amorphous InGaZnO4 of low density (5.53 g/cm³), O atom (neighbours Ga at 1.85 Å (which has 4 O), Zn at 2.06 Å (5 O), In at 2.18 Å (5 O); 1.74 Å from the defect) at an O vacancy (charge +2; the missing O was bonded to 2 In and 2 Zn; nearest metals In at 2.0 Å, Zn at 2.5 Å, In at 2.6 Å, Zn at 3.1 Å and Zn at 3.3 Å) | r2SCAN meta-GGA (remark: not checked against measurements; a learned potential made the glass; includes a lasting rearrangement of the glass; without the cell's charged background, about 0.2 eV higher per unit of positive charge; with the core hole its sign may differ) | initial-state ΔBE(O 1s) vs. the O mean in the defect-free film: 0.34 eV | change in the atom's initial-state O 1s binding energy on introducing the defect: 0.69 eV
amorphous SiO2 with 4.1 OH/nm², reaction C4H10O3P* + H* → BuPO3H2 at a full inhibitor layer of butylphosphonic acid (bound by BuPO3H2 + OH* → PC4H10O3* + H2O; 3.4 per nm²), 1.45 nm² cell | optB88-vdW//r²SCAN+rVV10 (remark: r2SCAN+rVV10 missed its lab check on layers' densities and losses; one patch of a glass that a learned potential made; other bonds change too; the slab has a lower form) | ΔE_rxn to the adsorbed products: 0.82 eV | reaction energy ΔE, products fully separated: 3.73 eV | E_des of the gaseous product: 2.91 eV